Simulation summary

crystal  symmetry  case  theory  result
211 MAX phase V₂AlC  -  -1.5% (101̄0) biaxial strain  HISS  electronic density of states near the Fermi level (within about 0.2 eV) 0.385 states/eV per atom; total energy per atom referenced to zero strain 5.998 meV per atom; mean in-plane normal stress in the tension-positive convention -6.050 GPa
InAlPSb  P222₁  at the lattice parameters of InAlAsSb  HSE  lowest Γ-point phonon frequency excluding acoustic modes (imaginary reported as negative) 58.19 cm-1